triclinic Mg3Cd4S4Se3 in P1, triclinic, phosphorus replacing sulfur (PS) (next to 1 Cd and 3 Mg), site fraction 1/8 by r2SCAN => M_tot per cell 0.999 Bohr magnetons, largest atomic spin magnetic moment 0.308 Bohr magnetons